Simulation summary

Task: estimate the r²SCAN result for interstitial P (Pᵢ) in AlAs (remark: the spin is unsure; a lower state may be missing; the guest may have taken a host atom's site).
Answer: unpaired electrons (charge +1) 0.0

Task: estimate the r²SCAN ΔSCF on r²SCAN+rVV10 geometries result for an N atom (in C8H25N4Sn; bonded to 2 C and Sn; one of 2 alike) of reacted Sn(NMe2)4 (turned into C8H25N4Sn (with H from the slab, on O)) on amorphous SiO₂ with a surface OH density of 4.1 nm⁻² (coverage 0.69 per nm²) (remark: not checked against measurements; one small patch, and a learned potential made the glass; the surface is metastable, as it has a lower form; other products may be lower).
Answer: core-level N 1s binding-energy shift (relative to N bonded to 2 C and Sn in gaseous Sn(NMe2)4) -0.16 eV, initial-state part of the N 1s shift (relative to N bonded to 2 C and Sn in gaseous Sn(NMe2)4) 0.43 eV and final-state (screening) part of the N 1s shift (relative to N bonded to 2 C and Sn in gaseous Sn(NMe2)4) -0.59 eV